Calculations on AgCa2PdZn (space group C2/c) with optB88-vdW (remark: doubtful: it includes the strain energy of another functional's geometry) yield a mixing enthalpy with respect to Immm Ca2Pd2Zn and Immm Ca2Ag2Zn of 8.832 meV/atom.